{"formula": "ScMnBr5", "sg": "C2/c", "xc": "HSE06", "formation energy per atom [eV atom⁻¹]": -1.6}